DFT results

At the PBEsol level, Sr3In2O6 [I4/mmm] shows a theoretical bandgap energy of 0.96 eV.
According to PBEsol, CaCoSb2 [P4/nmm] has a theoretical bandgap energy of 0.00 eV.